Calculated properties

| Crystal | Space group | Method | Imaginary part of the interband dielectric function at 0.5 eV | Imaginary part of the interband dielectric function at 0.75 eV | Imaginary part of the interband dielectric function at 1 eV | Imaginary part of the interband dielectric function at 1.25 eV | Imaginary part of the interband dielectric function at 1.5 eV | Imaginary part of the interband dielectric function at 2 eV |
|---|---|---|---|---|---|---|---|---|
| cubic ordered Ba0.5Ca0.5Pt2 | F-43m, no. 216 | r²SCAN | 45 | 24 | 18 | 21 | 28 | 25 |